Compound, Symmetry, System, Theory, net magnetization [μB per atom]
CoPd₃Ni₃, "R3m, No. 160", "(112̄0) surface, slab thickness = 3.9 Å", DFT-PBEsol, 0.77